{"formula": "PtCePO", "sg": "P4/nmm, tetragonal", "xc": "DFT-r2SCAN", "density of states within about 0.2 eV of the Fermi level [states/eV per atom]": 1.198}
{"formula": "Ni4PdCo2Pt", "sg": "P-4m2, tetragonal", "xc": "DFT-r2SCAN", "density of states within about 0.2 eV of the Fermi level [states/eV per atom]": 1.042, "spin polarisation near the Fermi level [%]": -74.34, "largest spin moment on one atom [μB]": 2.031}
{"formula": "Sn4Ca2Eu", "sg": "Immm, orthorhombic", "xc": "BLYP+U", "density of states within about 0.2 eV of the Fermi level [states/eV per atom]": 0.460, "spin polarisation near the Fermi level [%]": 5.73, "largest spin moment on one atom [μB]": 6.764}
{"formula": "Cu3Au-type SnNi3", "case": "+1.2% uniaxial strain along [001]", "xc": "DFT-r2SCAN", "remark": "doubtful: the average over energy may be far from the value at the Fermi level itself, and can even change the other way", "density of states within about 0.2 eV of the Fermi level [states/eV per atom]": 0.678}
{"formula": "In2AuAg3Ba3", "sg": "Cm, monoclinic", "case": "+1% biaxial strain in the (100) plane, other dimensions held", "xc": "DFT-r2SCAN", "density of states within about 0.2 eV of the Fermi level [states/eV per atom]": 0.625, "energy relative to the unstrained cell [meV/atom]": 1.162, "mean in-plane stress, positive in tension [GPa]": 0.775}
{"formula": "CoRuW", "sg": "P63/mmc, hexagonal", "xc": "DFT-r2SCAN", "density of states within about 0.2 eV of the Fermi level [states/eV per atom]": 0.533}
{"formula": "Au4Si", "sg": "I-42m, tetragonal", "xc": "v2-sregTM", "density of states within about 0.2 eV of the Fermi level [states/eV per atom]": 0.110}
{"formula": "MoFePb2O6", "sg": "P4/mmm, tetragonal", "xc": "TPSS", "density of states within about 0.2 eV of the Fermi level [states/eV per atom]": 0.271, "spin polarisation near the Fermi level [%]": -57.37, "largest spin moment on one atom [μB]": 3.650}
{"formula": "PdTiGe", "sg": "P-62m, hexagonal", "case": "+0.8% uniaxial strain along [0001]", "xc": "vdW-DF3-opt2", "density of states within about 0.2 eV of the Fermi level [states/eV per atom]": 0.533, "energy relative to the unstrained cell [meV/atom]": 0.371, "uniaxial stress, positive in tension [GPa]": 0.743}
{"formula": "GaW2C", "sg": "P63/mmc, hexagonal", "xc": "SCAN", "density of states within about 0.2 eV of the Fermi level [states/eV per atom]": 0.466}
{"formula": "PbSnMn", "sg": "Ima2, orthorhombic", "xc": "DFT-HSE06", "density of states within about 0.2 eV of the Fermi level [states/eV per atom]": 0.464, "spin polarisation near the Fermi level [%]": -20.18, "largest spin moment on one atom [μB]": 4.392}
{"formula": "Nb2GeSe2", "sg": "R-3m", "case": "-3.6% uniaxial strain along [1-100], other dimensions held", "xc": "DFT (LDA)", "remark": "doubtful: the average over energy may be far from the value at the Fermi level itself, and can even change the other way", "density of states within about 0.2 eV of the Fermi level [states/eV per atom]": 0.624}
{"formula": "Cu2Pd5Mg", "sg": "I4/mmm, tetragonal", "xc": "HISS", "density of states within about 0.2 eV of the Fermi level [states/eV per atom]": 0.358}
{"formula": "Pt", "case": "-1.2% uniaxial strain along [001]", "xc": "DFT-r2SCAN", "density of states within about 0.2 eV of the Fermi level [states/eV per atom]": 1.758, "mean Fermi velocity [10⁵ m/s]": 4.280, "energy relative to the unstrained cell [meV/atom]": 0.479, "uniaxial stress, positive in tension [GPa]": -1.207}
{"formula": "CuCaO2", "sg": "P4/mmm, tetragonal", "case": "+1.8% shear strain between [001] and [100]", "xc": "DFT-r2SCAN", "density of states within about 0.2 eV of the Fermi level [states/eV per atom]": 0.173, "mean Fermi velocity [10⁵ m/s]": 6.797, "energy relative to the unstrained cell [meV/atom]": 0.480, "shear stress [GPa]": 0.735}
{"formula": "Sn4N", "sg": "Cmce, orthorhombic", "xc": "DFT-PBEsol", "density of states within about 0.2 eV of the Fermi level [states/eV per atom]": 0.393}
{"formula": "Ni3Ta", "sg": "Pm-3m, cubic", "xc": "MS2", "density of states within about 0.2 eV of the Fermi level [states/eV per atom]": 1.940, "mean Fermi velocity [10⁵ m/s]": 1.429}
{"formula": "Mg3VIr4", "sg": "R-3m", "xc": "DFT-r2SCAN", "density of states within about 0.2 eV of the Fermi level [states/eV per atom]": 0.404}
{"formula": "ordered Ta0.25Nb0.75B", "sg": "Pm-3m, cubic", "case": "+1.6% uniaxial strain along [110]", "xc": "DFT-PBEsol", "density of states within about 0.2 eV of the Fermi level [states/eV per atom]": 0.219, "energy relative to the unstrained cell [meV/atom]": 3.409, "uniaxial stress, positive in tension [GPa]": 5.631}
{"formula": "Ni4HfS4", "sg": "I-42m, tetragonal", "case": "-0.5% biaxial strain in the (110) plane", "xc": "BLYP", "density of states within about 0.2 eV of the Fermi level [states/eV per atom]": 0.862}
{"formula": "Sr5Ag", "sg": "P4/mmm", "case": "+1% biaxial strain in the (100) plane", "xc": "DFT (LDA)", "density of states within about 0.2 eV of the Fermi level [states/eV per atom]": 0.755, "energy relative to the unstrained cell [meV/atom]": 1.409, "mean in-plane stress, positive in tension [GPa]": 0.555}
{"formula": "delafossite CoPtO2", "case": "+1.12% shear strain between [1-100] and [0001]", "xc": "r2SCAN+rVV10+SOC", "density of states within about 0.2 eV of the Fermi level [states/eV per atom]": 0.114}
{"formula": "WAlO4", "sg": "Cmmm", "case": "+0.75% uniaxial strain along [010]", "xc": "DFT-HSE06", "density of states within about 0.2 eV of the Fermi level [states/eV per atom]": 0.056, "energy relative to the unstrained cell [meV/atom]": 0.647, "uniaxial stress, positive in tension [GPa]": 2.820}
{"formula": "SnV4CGe4", "sg": "I-4m2", "case": "on the lattice of SnSi4CGe4", "xc": "DFT-PBEsol", "density of states within about 0.2 eV of the Fermi level [states/eV per atom]": 0.932, "spin polarisation near the Fermi level [%]": 36.59, "largest spin moment on one atom [μB]": 1.565}